We ran PW91 on aluminum indium nitride (AlInN2) (Cm) (remark: doubtful: it includes the strain energy of another functional's geometry) and found that its energy of mixing from InN and AlN in the P63mc structure is 28.29 meV/atom.